First-principles data

an unsupported (100) nanosheet comprising 6 cationic layers of antipolar Pbca-HfO$_2$ (indexed with a = 10.0 Å, b = 5.2 Å, c = 5.0 Å, clean slab biaxially strained by -3%) was studied in r2SCAN+rVV10 (remark: not checked against measurements; it may have no barrier to the lower form; only metastable), where its average M–O_2c bond length at the lower-vacuum-level surface equals 2.01 Å, its ⟨q$_{Bader}$⟩ of O bound to 2 cations at the lower-E$_{vac}$ surface equals -1.27 e, its average M–O_3c bond length at the lower-vacuum-level surface equals 2.07 Å, its ⟨q$_{Bader}$⟩ of O bound to 3 cations at the lower-E$_{vac}$ surface equals -1.30 e, its average M–O_4c bond length at the lower-vacuum-level surface equals 2.18 Å and its ⟨q$_{Bader}$⟩ of O bound to 4 cations at the lower-E$_{vac}$ surface equals -1.33 e.

a free-standing slab model of the anatase (I41/amd) TiO$_2$ (110) surface containing 12 cation layers (with 3 adsorbed H$_2$O per face in a 25 Å² surface unit cell) was studied in r2SCAN+rVV10 (remark: not checked against measurements; some molecules are loosely bound and turn easily; sensitive to the arrangement of H), where its average M–O_2c bond length at the lower-vacuum-level surface equals 1.86 Å, its ⟨q$_{Bader}$⟩ of O bound to 2 cations at the lower-E$_{vac}$ surface equals -1.11 e, its avg. bond length of OH bound to 1 cation (lower-E$_{vac}$ face) equals 1.94 Å, its ⟨q$_{Bader}$⟩ for OH coordinated by 1 cation on the lower-E$_{vac}$ surface equals -0.62 e, its average bond length of OH bonded to 2 cations on the surface with the lower vacuum level equals 2.03 Å and its mean QTAIM charge of OH bonded to 2 cations at the surface with the lower vacuum energy level equals -0.62 e.